Calculated properties

| compound | case | theory | remark | indium 3d core-level binding energy minus its mean value in the film without defects [eV] |
|---|---|---|---|---|
| non-crystalline InGaZnO₄ | In atom (neighbours O at 2.07, 2.07, 2.10, 2.12 and 2.48 Å; nearest metal In at 2.98 Å; 2.34 Å from the defect) at interstitial H (charge +1; as a hydroxyl; nearest metals In at 2.3 Å, Ga at 2.4 Å, In at 2.5 Å, Ga at 2.6 Å and Ga at 2.9 Å) | r2SCAN ΔSCF | not checked against measurements; a learned potential made the glass; without the cell's charged background, about 0.2 eV higher per unit of positive charge | 0.27 |